Simulation summary

## alpha-cristobalite SiO2 (101) surface carrying 4.9 × 10¹⁴ single silanols/cm², band of the Si-H stretch of SiH2 bonded to N and O (2 modes per cell) at the reacting site after the step O-SiMe3* + SiH2(NEt2)2 → O-SiH2(NEt2)* + SiMe3(NEt2) (earlier: SiMe3(NMe2) binds at O-H and loses NMe2 as HNMe2), in-plane cell area of 1.6 nm²
r2SCAN+rVV10 results
remark: not checked against measurements; the product may have lower forms
absolute IR intensity A per cell (E-field perpendicular to the surface): 21 km/mol